Simulation summary

* Si vacancy near the interface of a SiO2 layer on 4H-SiC(11-20), in 4H-SiC, 5.3 Å from interface 1, site coordinated by 4 C: HSE06 (remark: one site in one model; the defect moves or rebonds away from this site; this method missed its lab check) isotropic hyperfine constant a_iso for C-13 on the atom carrying the most spin, charge state +1 117.9 MHz